DFT results

| Formula | Space group | System | Theory | Remark | r2SCAN-calculated fluorine adsorption energy ΔE_F [eV] |
|---|---|---|---|---|---|
| C4 Hf4 Zr1(001) | I4/m | - | r²SCAN | - | -2.51 |
| Nb2SnC MAX phase(0001) | P63/mmc | - | r²SCAN | - | -2.352 |
| Al1 N1 Ti2(10-10) | P63/mmc | - | r²SCAN | - | -2.254 |
| Al3 Mn4(100) | C2/m | - | r²SCAN | - | -1.817 |
| Cu1 Si1 Zr4(100) | P4/mcc | - | r²SCAN | - | -2.778 |
| Hf1 N2 Ti2(011) | Immm | slab: large | r²SCAN | - | -3.24 |
| monoclinic Cu6Sn5(112) | - | - | r²SCAN | - | -0.441 |
| Cu3As | Pm-3m | (111) surface | r²SCAN | - | -0.66 |
| MoRu2 | Cmcm | (001) surface, slab: large | r²SCAN | - | -0.928 |
| Mn2Ni | I4/mmm | (001) surface, slab: large | r²SCAN | - | -1.505 |
| Mo8 Ta1 | I4/mmm | - | r²SCAN | - | -1.84 |
| C4 Nb3 Ta1(201) | Cmmm | - | r²SCAN | - | -1.567 |
| N1 Zn1 Zr3(010) | Cmcm | slab: large | r²SCAN | - | -2.444 |
| TiGaSi | Cmcm | (010) surface | r²SCAN | - | -2.046 |
| N4 O2 Ti9(11-23) | P-3c1 | - | r²SCAN | - | -2.889 |
| Ag1 Al1 Ca2(100) | Cmcm | - | r²SCAN | - | -3.072 |
| L12 HfAl3(111) | Pm-3m | - | r²SCAN | - | -1.253 |
| B2 Fe5 Ge1(100) | I4/mcm | slab: large | r²SCAN | - | -1.664 |
| MnAl5 | P-62m | (0001) surface | r²SCAN | - | -1.399 |
| NiPdSi2 | P21/m | (011) surface | r²SCAN | - | -1.998 |
| ScCoSn | Pnma | (101) surface | r²SCAN | - | -2.306 |
| ZrAgIn | P-6m2 | (11-20) surface, slab: large | r²SCAN | - | -2.445 |
| Al2 C1 Nb3(110) | P4132 | - | r²SCAN | - | -2.44 |
| Fe4 Si7 Ta4(100) | I4/mmm | - | r²SCAN | - | -1.406 |
| Ta1 W3(110) | Fm-3m | slab: large | r²SCAN | - | -1.552 |
| Fe8 Ga1 Hf3(0001) | R3m | - | r²SCAN | - | -1.715 |
| Ti6VGa5 | P2/m | (20-1) surface | r²SCAN | - | -2.95 |
| C4 Hf1 Zr4(001) | I4/m | - | r²SCAN | - | -2.722 |
| C5 Ta1 Ti5 | Cm | slab: large | r²SCAN | −2.49 eV on another face | -2.25 |
| ZrNiAl | P-62m | (11-21) surface | r²SCAN | - | -2.481 |
| Sc2Cu17 | P63/mmc | slab: large | r²SCAN | −2.64 eV and −2.04 eV on other faces | -1.93 |
| Ag1 Ni2 Zr2(201) | P4/mbm | - | r²SCAN | - | -2.561 |